Computed values

| formula | symmetry | method | cohesive energy by AFQMC [eV per atom] | share of the cohesive energy that comes from correlation [%] | experiment |
|---|---|---|---|---|---|
| Si2(CN2)N2 | Aea2 | AFQMC on cohesion (with the RPA's size correction) | 5.93 | 37 | - |
| aluminum monoselenide | R3m | AFQMC on cohesion (with the RPA's size correction) | 3.99 | 36 | - |
| Al4C2SeS | R3m | AFQMC on cohesion (with the RPA's size correction) | 5.07 | 33 | - |
| α-PbO2-type germanium dioxide | Pbcn | AFQMC on cohesion (with the RPA's size correction) | 5.007 | 44 | GeO2 (phase not stated): cohesive energy = 5.01 eV per atom (heats of formation) |
| rubidium germanium iodide | Pm-3m | AFQMC on cohesion (with the RPA's size correction) | 2.598 | 46 | - |
| double perovskite Ca2TiSiO6 | - | AFQMC on cohesion (with the RPA's size correction) | 6.26 | 36 | - |
| AgZn2BO4 | I-42m | AFQMC on cohesion (with the RPA's size correction) | 4.52 | 37.5 | - |
| CaBe2As2 | P-3m1 | AFQMC on cohesion (with the RPA's size correction) | 3.69 | 37 | - |
| double perovskite Ba2YSbO6 | Fm-3m | AFQMC on cohesion (with the RPA's size correction) | 5.748 | 38 | - |
| CaAl2Si2-type BaMg2As2 | P-3m1 | AFQMC on cohesion (with the RPA's size correction) | 3.322 | 40 | - |
| BaMg2O3 | C2/m | AFQMC on cohesion (with the RPA's size correction) | 4.94 | 34 | - |
| In2AlN3 | Cmc2_1 | AFQMC on cohesion (with the RPA's size correction) | 4.51 | 48 | - |
| SiSb | P-6m2 | AFQMC on cohesion (with the RPA's size correction) | 3.63 | 54 | - |
| ZrSn2O6 | P-31m | AFQMC on cohesion (with the RPA's size correction) | 5.705 | 40 | - |
| NaCaIrH6 | F-43m | AFQMC on cohesion (with the RPA's size correction) | 3.34 | 32 | - |
| Rb2KSbBr6 | Fm-3m | AFQMC on cohesion (with the RPA's size correction) | 2.812 | 37 | - |
| CuCdGaS3 | Cm | AFQMC on cohesion (with the RPA's size correction) | 3.547 | 43 | - |
| barium arsenate | R-3m | AFQMC on cohesion (with the RPA's size correction) | 5.18 | 42 | - |
| NaLiCdO2 | P3m1 | AFQMC on cohesion (with the RPA's size correction) | 3.40 | 45 | - |
| Li2BaSiTe4 | I-42m | AFQMC on cohesion (with the RPA's size correction) | 3.484 | 38 | - |
| double perovskite Cs2NaScF6 | - | AFQMC on cohesion (with the RPA's size correction) | 4.785 | 27 | - |
| Sc4C3 | I-43d | AFQMC on cohesion (with the RPA's size correction) | 6.056 | 40 | - |
| hydrophilite (calcium chloride) | - | AFQMC on cohesion (with the RPA's size correction) | 4.28 | 21 | cohesive energy = 290.7 kcal/mol |
| sulfur | R-3 | AFQMC on cohesion (with the RPA's size correction) | 2.995 | 67 | S (Fddd): cohesive energy = 279 kJ/mol (atomisation enthalpy) |
| beta-tellurium monoiodide | - | AFQMC on cohesion (with the RPA's size correction) | 1.98 | 92 | - |
| BiSbTeSe2 | R3m | AFQMC on cohesion (with the RPA's size correction) | 2.94 | 82 | - |
| SrSi6N8 | Imm2 | AFQMC on cohesion (with the RPA's size correction) | 5.898 | 37 | - |
| monoclinic indium germanate | - | AFQMC on cohesion (with the RPA's size correction) | 4.833 | 41 | - |
| trigonal magnesium arsenide | - | AFQMC on cohesion (with the RPA's size correction) | 2.89 | 44 | - |
| Rb2Ca(TeO3)2 | R-3m | AFQMC on cohesion (with the RPA's size correction) | 4.09 | 50 | - |
| SrBrCl | Pnma | AFQMC on cohesion (with the RPA's size correction) | 4.116 | 23 | - |
| CsNa2F3 | Immm | AFQMC on cohesion (with the RPA's size correction) | 3.82 | 29 | - |